First-principles data

With r2SCAN, we obtain for B diffusion along the Σ3 (112)[1-10] symmetric tilt grain boundary in bcc W (remark: this method missed its lab check) a segregation energy from its most stable site in bulk W (negative if bound) of -1.69 eV.